MoTiSr2O6 in Pmmm, #47
functional: HSE
calculated bandgap: 0.0 eV

FeV$_{3}$O$_{8}$ in C2
functional: HSE
calculated bandgap: 1.0 eV

LiBi$_{4}$Nb$_{3}$O$_{14}$ in C2/c
functional: HSE
calculated bandgap: 4.0 eV
experiment: band gap = 3.0 eV

La$_{6}$PtTe$_{2}$ in P-62m
functional: r2SCAN+rVV10
calculated bandgap: 0.0 eV

InSnP14 in Pnma
functional: r²SCAN
calculated bandgap: 0.0 eV

AgScW$_{2}$O$_{8}$ in P1
functional: HSE
calculated bandgap: 3.4 eV

C$_{14}$H$_{12}$FeN$_{2}$O$_{6}$ in C2/c
functional: HSE
calculated bandgap: 2.5 eV

Bi$_{2}$SbS$_{4}$Br in C2/m
functional: r2SCAN+rVV10
calculated bandgap: 0.3 eV

MnPt$_{6}$Ge in P4/mmm
functional: r²SCAN
calculated bandgap: 0.0 eV

CaCo$_{3}$Rh$_{4}$O$_{12}$ in Im-3
functional: HSE
calculated bandgap: 0.0 eV

Cs$_{2}$CeGdS$_{4}$ in P-3m1
functional: HSE
calculated bandgap: 2.8 eV

Sr$_{2}$Pt$_{2}$Ge in C2/c
functional: HSE
calculated bandgap: 0.0 eV

GaC$_{5}$NH$_{5}$I$_{3}$ in P-1
functional: HSE
calculated bandgap: 3.9 eV

Sc$_{12}$Ni$_{6}$Si in Im-3
functional: r²SCAN
calculated bandgap: 0.0 eV

Rb2CrH5 in P4/mmm
functional: HSE
calculated bandgap: 3.9 eV

Ag2SmSi2 in I4/mmm, #139
functional: r²SCAN
remark: 4f levels left out
calculated bandgap: 0.0 eV

C$_{21}$H$_{23}$NO$_{5}$S in P1
functional: HSE
calculated bandgap: 4.1 eV

Na$_{2}$PdRh$_{2}$Se$_{6}$ in C2/m
functional: HSE
calculated bandgap: 1.1 eV

CsCuAmSe$_{3}$ in Cmcm
functional: HSE
calculated bandgap: 0.0 eV

CsAc2(IO6)(O2) in P2/m
functional: HSE
calculated bandgap: 3.6 eV

C$_{10}$H$_{16}$N$_{2}$O$_{4}$ in P2$_{1}$
functional: HSE
calculated bandgap: 4.7 eV

Cu$_{3}$MgCr$_{8}$Se$_{16}$ in R3m
functional: HSE
calculated bandgap: 0.0 eV

UH8C14O6 in C2/m
functional: HSE
calculated bandgap: 2.7 eV

TlHg3Se2 in C2/m
functional: r2SCAN+rVV10
calculated bandgap: 0.0 eV

Hf$_{2}$ZrGeO$_{8}$ in I-42m
functional: HSE
calculated bandgap: 6.0 eV

Mg4Ag5Ga2 in C2/m
functional: r²SCAN
calculated bandgap: 0.0 eV

PbInCrF$_{6}$ in P-31c
functional: HSE
calculated bandgap: 3.1 eV

Li$_{2}$BeH$_{4}$ in P2$_{1}$/c
functional: HSE
calculated bandgap: 5.7 eV

Ba2YFeO5 in P21/c
functional: HSE
calculated bandgap: 4.4 eV

Cs$_{2}$Ag$_{2}$ZrS$_{4}$ in P4$_{2}$/mcm
functional: HSE
calculated bandgap: 3.1 eV

Ag$_{2}$Sc$_{2}$SnS$_{6}$ in C2/m
functional: HSE
calculated bandgap: 1.5 eV

K$_{3}$V$_{2}$MoO$_{8}$ in P-3m1
functional: HSE
calculated bandgap: 2.1 eV